Calculated properties

A Zn atom (bonded to 4 O; to 3 O without the defect; 3.92 Å from the defect) at interstitial H (charge +1; as a hydroxyl; nearest metals Zn at 2.4 Å, Zn at 2.5 Å, In at 2.6 Å, In at 2.9 Å and Zn at 2.9 Å) in amorphous In-Zn-O with In:Zn = 1:3 was studied in r2SCAN meta-GGA (remark: such values missed their lab check; a learned potential made the glass; includes a lasting rearrangement of the glass), where its ⁶⁷Zn quadrupole coupling constant (C_Q) equals 30.4 MHz and its asymmetry parameter η of the electric field gradient tensor equals 0.36.
Within r2SCAN on r2SCAN+rVV10 geometries, one N2 molecule in glassy InGaZnO4 (at one cell's bottleneck, in a ring of 4 Ga, 1 In, 1 Zn and 6 O atoms, centred 1.24 Å from the nearest atom of the undisturbed glass, closest contact N to O 2.04 Å) (remark: not checked against measurements; a learned potential made the glass; bonds of the glass change; a lower path may be missing) is found to have a gas permeation barrier, taken as the maximum insertion energy along the easiest path through the glass with respect to the free gas of 4.65 eV and an overall diffusion barrier along the optimal minimum-energy path (MEP) through the glass, referenced to the lowest-energy site of 2.77 eV.
Within harmonic transition-state theory on rev-vdW-DF2, the step H2* + Cl* → HCl* + H* on Si-terminated HfSi(210) with axes ordered b < c < a (remark: this method missed its lab check on barriers; freeing the products takes more than this barrier; a reactant or product has no intact minimum) is found to have a base-10 logarithm of the per-site forward rate constant in s⁻¹ at 200 °C and unit coverages of -2.6, a base-10 logarithm of the per-site forward rate constant in s⁻¹ at 300 °C and unit coverages of 0.1 and a base-10 logarithm of the per-site forward rate constant in s⁻¹ at 400 °C and unit coverages of 1.9.
A surface Zn atom (bonded to 3 O and 2 F; 1.4 Å below the adsorbate-free surface's top heavy atom) beside intact adsorbed aniline on fluorinated wurtzite ZnO(10-10) with 11.9 F per nm² (areal coverage of 0.75 per square nanometer) was studied in HSE06 ΔSCF on r2SCAN+rVV10 geometries (remark: its lab check passed, but had no case like this; the surface is metastable, as it has a lower form; a bond of the surface opens), where its E_B(Zn 2p3/2) − E_B(substrate Zn 2p3/2) equals 0.15 eV.
Within harmonic transition-state theory on rev-vdW-DF2, the elementary step Hf(N(CH3)2)(NH2)* ⟶ Hf(NH2)* + N(CH3)2* on Hf/N-terminated HfN(100) (remark: this method missed its lab check on barriers) is found to have a log10(k_f/s⁻¹) at 200 °C of -5.1, a log10(k_f/s⁻¹) at 300 °C of -1.9, a log10(k_f/s⁻¹) at 400 °C of 0.3 and a log10 of the reverse reaction rate per site in s⁻¹ at unit coverages and 300 °C of 7.8.
Within optB86b-vdW on r2SCAN geometries, vacancy-assisted tungsten migration in MoP (P-6m2, hexagonal) (Mo-site substitutional–vacancy pair, vacancy also on the Mo site) (remark: the same calculation in r2SCAN missed its lab check; a structure wasn't relaxed in its final electronic state) is found to have an activation energy of diffusion at a fixed vacancy concentration of 4.21 eV.
Within rev-vdW-DF2, a stack of α-In2Se3 (fourfold side up), α-In2Se3 (fourfold side down) and α-In2Se3 (fourfold side down) (bottom to top) in AcBbA CaAbC BcCaB stacking (sites lettered from the bottom, anions in capitals) (remark: not checked against measurements; rough, as the gap is nearly or fully closed) is found to have a VBM relative to the vacuum level above of -6.480 eV and a conduction band minimum relative to the top vacuum level of -6.562 eV.
a freestanding anatase (I41/amd) TiO2 (101) slab with 6 cation layers (p(2×1), clean surfaces, 1 Zr on Ti sites per 39 Å², dopants one cation layer below the surface) was studied in r2SCAN on r2SCAN+rVV10 geometries (remark: the same calculation in r2SCAN+rVV10 missed its lab check), where its segregation energy from the film's middle (negative if favorable) equals -0.050 eV per Zr.
An N atom (bonded to H, C and N) of intact adsorbed 1,2,4-triazole on bare Co(0001) (coverage 1.19 per nm²) was studied in PBEsol ΔSCF on r2SCAN+rVV10 geometries (remark: its lab check passed, but had no case like this), where its BE(N 1s) relative to the Fermi edge with single-line experimental calibration equals 401.10 eV.
Within r2SCAN+rVV10, Ni at the coincidence interface of Rh(111) with two sheets of graphene (one solute atom per 0.81 nm², matched at 13:16 surface cells, rotated by 13.9°, graphene strained by -1.6% and -1.6%) (remark: the same calculation in r2SCAN missed its lab check; an idealized interface, with no sites tried inside the graphene; the host has moments that may be an artifact) is found to have a change in Griffith work of interfacial separation per solute atom (Rice-Wang, negative if embrittling), solute on the rhodium fracture surface of 0.01 eV and a solute-induced change in work of separation, with the solute on the Rh side after fracture of 0.00 J/m².
the ligand-exchange pathway from ScBr3 + Al(C2H5)3 to Sc(C2H5)Br2 + Al(C2H5)2Br in the gas phase was studied in collision-limit rate theory on ωB97M-V//ωB97X-D3(BJ) (remark: not checked against measurements; no saddle was found, and the real rate may be far lower; the pair may be trapped as a complex), where its log10 k_∞ at 100 °C (upper limit, k_∞ in cm³ molecule⁻¹ s⁻¹) equals -11.0, its log10 k_∞ at 200 °C (upper limit, k_∞ in cm³ molecule⁻¹ s⁻¹) equals -10.5, its log10 k_∞ at 300 °C (upper limit, k_∞ in cm³ molecule⁻¹ s⁻¹) equals -10.2 and its log10 k_∞ at 400 °C (upper limit, k_∞ in cm³ molecule⁻¹ s⁻¹) equals -10.0.
Within CCSD(T)//ωB97X-D3(BJ), the gas-phase dissociation La(vinyl)3 → La(vinyl)2 + C2H3 (remark: not checked against measurements) is found to have a BDE at 0 K of 3.34 eV.
An In atom (bonded to 6 O and 1 H; to 6 O without the defect; 2.07 Å from the defect) at an O vacancy holding two H (charge 0; as two H on metals; the missing O was bonded to 2 In and 2 Zn; nearest metals Zn at 2.0 Å, In at 2.1 Å, Zn at 2.5 Å, In at 2.7 Å and In at 3.4 Å) in amorphous In-Zn-O with In:Zn = 1:1 was studied in r2SCAN meta-GGA (remark: not checked against measurements; a learned potential made the glass; the structure isn't a minimum in HSE06; with the core hole its sign may differ), where its initial-state contribution to the In 1s binding energy shift from the average over In atoms in the defect-free film equals -0.04 eV and its initial-state contribution to the In 1s binding energy shift, referenced to the same atom with no defect present equals -0.02 eV.
A C atom (in CHO2, which has no bond to the surface; bonded to H and 2 O) of reacted HCOOH (split into CHO2 (with no bond to the surface) and H (on N)) on GaN(0001), with NH2 on three in four of the top Ga atoms and NH3 on the rest (coverage 0.95 per nm²) was studied in HSE06 ΔSCF on r2SCAN+rVV10 geometries (remark: its lab check passed, but had no case like this; the slab has an unscreened polarization field; the slab's own field lowers the top's lines by roughly 0.2 eV against the substrate's; other products may be lower; less sure, as electrons probably drifted into a level that the hole pulls down), where its C 1s core-level binding energy (CLBE, from the surface's pre-adsorption vacuum level, aligned to one measured peak) equals 291.85 eV.
monoclinic β-Ga2O3 (C2/m) with 4.17% of the Ga atoms replaced by Ta (1.6×10²¹ cm⁻³) (periodic neutral impurity centers of C_1h symmetry, 6 O in the first coordination shell, pristine r2SCAN lattice vectors, non-SOC calculation) was studied in TASK on r2SCAN geometries (remark: not checked against measurements; one dopant per cell can't show mixed charge states; dopant states pin the Fermi level, so the carrier count is an estimate), where its free-electron density normalized to the dopant density (n/N_dop) equals 0.74.
TaBr5/Si-terminated TaSi2(10-12) with an Br precoverage of 6.5 nm⁻² (1.53 nm² surface supercell) was studied in optB88-vdW//rev-vdW-DF2 (remark: the same calculation in rev-vdW-DF2 missed its lab check on clean surfaces), where its E_ad (negative = bound) equals -0.68 eV.
a polar Pca2_1 ZrO2(001) slab between two CoAl(110) electrodes held at the same potential (8 cation planes thick, CsCl-type CoAl strained to fit the film, abrupt single-domain model, polarization counted from cubic fluorite, polarized from bottom to top, with one O moved from the film's outermost layer into the electrode at the top interface, one per 80 Å², neutral cell) was studied in r2SCAN+rVV10 (remark: this method missed its lab check; the electrode is strained by up to 6.5%), where its ΔE for O transfer (film → electrode) equals 2.55 eV.
O_Sb in GaSb (defect charge -1, O in a relaxed off-site position, scattering by free carriers excluded) was studied in r2SCAN + T-matrix and Boltzmann transport (remark: this method missed its lab check on dopants that give free carriers; the defect's scattering is probably a little low), where its κ_L at 300 K with 1 × 10¹⁷ defects/cm³ equals 36.1 W/(m K), its κ_ph (T = 300 K, n_def = 1 × 10¹⁸ cm⁻³) equals 34.8 W/(m K), its κ_ph (T = 300 K, n_def = 1 × 10¹⁹ cm⁻³) equals 27.0 W/(m K), its lattice thermal conductivity (LTC) with 1 × 10^20 defects/cm^3 at T = 300 K equals 12.2 W/(m K) and its lattice thermal conductivity at 300 K for a defect concentration of 1 × 10²¹ cm⁻³ equals 3.90 W/(m K).
Rh on In's site in zinc-blende InSb (F-43m) was studied in r2SCAN+rVV10 with HSE06 band edges (remark: this method missed its lab check), where its only stable charge state q equals 0.00 e.
Within HSE06 hybrid DFT, Ni_Al in corundum (Al2O3) (charge -1, spin 1, about C3 symmetry, nucleus: O with 3 Al at 1.81 to 1.92 Å and 1 Ni at 1.98 Å, 1.98 Å from the atom with the most spin, mean of 6 alike) is found to have an isotropic hyperfine parameter a for ¹⁷O of -20.3 MHz, an anisotropic part b of the ¹⁷O hyperfine interaction (A∥ = a_iso + 2b) of -5.00 MHz, a nuclear quadrupole coupling constant of ¹⁷O of 2.29 MHz, a η_Q of 0.55, an integrated spin magnetization in the atom's Voronoi volume of 0.044 electrons and a s-orbital spin population in the atom's PAW sphere of 0.005 electrons.
Within DD-RSH-CAM, Au_Zn in ordered Mg0.5Zn0.5O (Pmc21, orthorhombic) (alloy with an ordered atomic arrangement) (remark: spin-orbit coupling matters here, and is left out; less sure for a partly filled d or f shell; a charge may not be stable; the host's gap may be too wide; this method missed its lab check) is found to have a transition level ε(3+/2+) measured from the VBM of 0.05 eV and a transition level ε(3+/2+) measured down from the CBM of 5.68 eV.
Within ωB97M-V//ωB97X-D3(BJ), the ligand-exchange pathway from PtF6 + GeH4 to PtHF5 + GeH3F in the gas phase (remark: not checked against measurements; a species has a lower, rearranged form; strong spin-orbit coupling is left out) is found to have an enthalpy of reaction at 298 K of -164.4 kJ/mol, a free enthalpy of reaction Δ_rG at 100 °C and 1 bar of -184.8 kJ/mol, a free enthalpy of reaction Δ_rG at 200 °C and 1 bar of -190.1 kJ/mol, a free enthalpy of reaction Δ_rG at 300 °C and 1 bar of -195.5 kJ/mol and a free enthalpy of reaction Δ_rG at 400 °C and 1 bar of -200.7 kJ/mol.
an extra Na atom in amorphous TaN (relaxed from the largest voids, mean over sites) was studied in RPBE on r2SCAN geometries (remark: the same calculation in r2SCAN missed its lab check; a learned potential made the glass; an estimate, as the glass settled further at some sites; single hops understate the barrier to diffusion), where its saddle-point solution energy of the lowest-barrier hop vs. bulk Na equals 2.88 eV.
Within r2SCAN + transition-state theory, F_O in amorphous In-Ga-Zn-O (In:Ga:Zn = 1:4:1) (site-averaged) (remark: a learned potential made the glass; not checked against measurements; a lower hop is often missed; one hop doesn't show how mobile it is) is found to have a log10 ν for the lowest-barrier F move to another site, ν in s⁻¹, q = +1, at 100 °C of -8.6, a log10 ν for the lowest-barrier F move to another site, ν in s⁻¹, q = +1, at 250 °C of -2.5 and a log10 ν for the lowest-barrier F move to another site, ν in s⁻¹, q = +1, at 400 °C of 0.9.